DFT results

DFT (r2SCAN) gives a Zn atom (bonded to 4 O; 3.08 Å from the defect) at interstitial H (charge -1; as H on metal; nearest metals Zn at 1.7 Å, Zn at 1.7 Å, Zn at 1.9 Å, Zn at 3.1 Å and Zn at 3.2 Å) in a-InZnO (In:Zn = 1:5) (remark: not checked against measurements; a learned potential made the glass; usually not the lowest form at this charge; without the cell's charged background, about 0.2 eV higher per unit of positive charge; with the core hole its sign may differ) an initial-state contribution to the Zn 1s binding energy shift from the average over Zn atoms in the defect-free film of 0.01 eV and a change in the atom's initial-state Zn 1s binding energy on introducing the defect of 0.19 eV. DFT (r2SCAN) predicts that a Zn atom (bonded to 4 O; 2.63 Å from the defect) at an O vacancy (charge 0; the missing O was bonded to 1 In, 1 Ga and 1 Zn; nearest metals In at 1.8 Å, Ga at 2.5 Å, Zn at 2.6 Å, Zn at 2.7 Å and In at 3.3 Å) in amorphous In-Ga-Zn oxide (In:Ga:Zn = 3:2:1) (remark: not checked against measurements; a learned potential made the glass; it may ionize in a larger cell; with the core hole its sign may differ) has an initial-state contribution to the Zn 1s binding energy shift from the average over Zn atoms in the defect-free film of 0.02 eV and a change in the atom's initial-state Zn 1s binding energy on introducing the defect of 0.17 eV. DFT (r2SCAN) predicts that a Zn atom (bonded to 4 O; 3.84 Å from the defect) at an O vacancy (charge 0; the missing O was bonded to 1 In, 1 Ga and 2 Zn; nearest metals In at 1.6 Å, Ga at 1.9 Å, Zn at 2.1 Å, Zn at 2.1 Å and Zn at 3.5 Å) in amorphous oxide with a metal composition of In:Ga:Zn = 1:3:6 (remark: not checked against measurements; a learned potential made the glass; with the core hole its sign may differ) has an initial-state contribution to the Zn 1s binding energy shift from the average over Zn atoms in the defect-free film of -0.18 eV and a change in the atom's initial-state Zn 1s binding energy on introducing the defect of -0.08 eV. DFT (r2SCAN) gives a Zn atom (bonded to 4 O; 3.14 Å from the defect) at an O vacancy holding one H (charge +1; as H on metal; the missing O was bonded to 1 Ga and 3 Zn; nearest metals Zn at 1.8 Å, Zn at 1.9 Å, Zn at 2.8 Å, Ga at 3.0 Å and Zn at 3.2 Å) in a-GaZnO (Ga:Zn = 1:2) (remark: not checked against measurements; a learned potential made the glass; includes a lasting rearrangement of the glass; without the cell's charged background, about 0.2 eV higher per unit of positive charge; with the core hole its sign may differ) an initial-state contribution to the Zn 1s binding energy shift from the average over Zn atoms in the defect-free film of 0.49 eV and a change in the atom's initial-state Zn 1s binding energy on introducing the defect of 0.15 eV. DFT (r2SCAN) predicts that a Zn atom (bonded to 4 O; to 5 O without the defect; 3.71 Å from the defect) at an O vacancy holding one H (charge +1; as H on metal; the missing O was bonded to 2 In and 2 Zn; nearest metals Zn at 1.9 Å, In at 2.0 Å, Zn at 2.3 Å, In at 2.4 Å and Zn at 3.3 Å) in a-InZnO (In:Zn = 1:2) (remark: not checked against measurements; a learned potential made the glass; without the cell's charged background, about 0.2 eV higher per unit of positive charge; with the core hole its sign may differ) has an initial-state contribution to the Zn 1s binding energy shift from the average over Zn atoms in the defect-free film of 0.06 eV and a change in the atom's initial-state Zn 1s binding energy on introducing the defect of 0.21 eV. DFT (r2SCAN) predicts that a Zn atom (bonded to 4 O; 3.92 Å from the defect) at interstitial H (charge -1; as H on metal; nearest metals Zn at 1.6 Å, Zn at 1.7 Å, In at 2.9 Å, In at 2.9 Å and Zn at 3.0 Å) in amorphous oxide with a metal composition of In:Ga:Zn = 1:1:4 (remark: not checked against measurements; a learned potential made the glass; usually not the lowest form at this charge; without the cell's charged background, about 0.2 eV higher per unit of positive charge; with the core hole its sign may differ) has an initial-state contribution to the Zn 1s binding energy shift from the average over Zn atoms in the defect-free film of 0.01 eV and a change in the atom's initial-state Zn 1s binding energy on introducing the defect of 0.07 eV. DFT (r2SCAN) gives a Zn atom (bonded to 4 O; 2.45 Å from the defect) at interstitial H (charge -1; as H on metal; nearest metals Ga at 1.6 Å, Zn at 2.4 Å, Ga at 2.8 Å, Zn at 2.9 Å and Ga at 3.0 Å) in amorphous oxide with a metal composition of In:Ga:Zn = 1:4:1 (remark: not checked against measurements; a learned potential made the glass; usually not the lowest form at this charge; without the cell's charged background, about 0.2 eV higher per unit of positive charge; with the core hole its sign may differ) an initial-state contribution to the Zn 1s binding energy shift from the average over Zn atoms in the defect-free film of 0.13 eV and a change in the atom's initial-state Zn 1s binding energy on introducing the defect of 0.06 eV. DFT (r2SCAN) gives a Zn atom (neighbours O at 1.94, 1.98 and 1.99 Å; H at 1.64 Å; nearest metal Zn at 2.80 Å; 1.64 Å from the defect) at an O vacancy holding one H (charge -1; as H on metal; the missing O was bonded to 1 In and 3 Zn; nearest metals Zn at 1.9 Å, Zn at 2.0 Å, Zn at 2.1 Å, In at 2.2 Å and Zn at 3.1 Å) in a-InZnO (In:Zn = 1:3) (remark: not checked against measurements; a learned potential made the glass; it may ionize in a larger cell; metals trap two of the electrons, and in HSE06 such forms are almost never as stable as charge +1; without the cell's charged background, about 0.2 eV higher per unit of positive charge; with the core hole its sign may differ) an initial-state contribution to the Zn 1s binding energy shift from the average over Zn atoms in the defect-free film of 0.34 eV and a change in the atom's initial-state Zn 1s binding energy on introducing the defect of 0.48 eV. DFT (r2SCAN) gives a Zn atom (bonded to 4 O; 2.71 Å from the defect) at interstitial H (charge -1; as a hydroxyl; nearest metals Zn at 2.5 Å, Ga at 2.7 Å, In at 2.7 Å, Zn at 2.7 Å and In at 2.9 Å) in amorphous In-Ga-Zn oxide (In:Ga:Zn = 3:1:1) (remark: not checked against measurements; a learned potential made the glass; it may ionize in a larger cell; metals trap two of the electrons, and in HSE06 such forms are almost never as stable as charge +1; without the cell's charged background, about 0.2 eV higher per unit of positive charge; with the core hole its sign may differ) an initial-state contribution to the Zn 1s binding energy shift from the average over Zn atoms in the defect-free film of -0.25 eV and a change in the atom's initial-state Zn 1s binding energy on introducing the defect of 0.07 eV. DFT (r2SCAN) gives a Zn atom (bonded to 4 O; 3.96 Å from the defect) at interstitial H (charge -1; as H on metal; nearest metals In at 1.8 Å, In at 1.9 Å, Zn at 2.7 Å, Zn at 3.4 Å and In at 3.4 Å) in amorphous oxide with a metal composition of In:Ga:Zn = 5:1:3 (remark: not checked against measurements; a learned potential made the glass; usually not the lowest form at this charge; includes a lasting rearrangement of the glass; without the cell's charged background, about 0.2 eV higher per unit of positive charge; with the core hole its sign may differ) an initial-state contribution to the Zn 1s binding energy shift from the average over Zn atoms in the defect-free film of -0.20 eV and a change in the atom's initial-state Zn 1s binding energy on introducing the defect of -0.37 eV. DFT (r2SCAN) predicts that a Zn atom (with a share of the trapped electrons; neighbours O at 1.95, 1.96 and 2.04 Å; nearest metal Ga at 2.33 Å; 3.9 Å from the defect) at interstitial H (charge -1; as a hydroxyl; nearest metals Zn at 2.3 Å, Ga at 2.4 Å, Zn at 2.9 Å, Ga at 2.9 Å and Ga at 3.1 Å) in a-GaZnO (Ga:Zn = 2:1) (remark: not checked against measurements; a learned potential made the glass; metals trap two of the electrons; includes a lasting rearrangement of the glass; without the cell's charged background, about 0.2 eV higher per unit of positive charge; with the core hole its sign may differ) has an initial-state contribution to the Zn 1s binding energy shift from the average over Zn atoms in the defect-free film of -0.08 eV and a change in the atom's initial-state Zn 1s binding energy on introducing the defect of 0.20 eV. DFT (r2SCAN) predicts that a Zn atom (bonded to 4 O; to 5 O without the defect; 2.53 Å from the defect) at interstitial H (charge -1; as H on metal; nearest metals Zn at 1.7 Å, Zn at 1.7 Å, Zn at 2.5 Å, Zn at 2.7 Å and In at 3.0 Å) in amorphous oxide with a metal composition of In:Ga:Zn = 2:1:3 (remark: not checked against measurements; a learned potential made the glass; usually not the lowest form at this charge; includes a lasting rearrangement of the glass; without the cell's charged background, about 0.2 eV higher per unit of positive charge; with the core hole its sign may differ) has an initial-state contribution to the Zn 1s binding energy shift from the average over Zn atoms in the defect-free film of 0.34 eV and a change in the atom's initial-state Zn 1s binding energy on introducing the defect of 0.57 eV.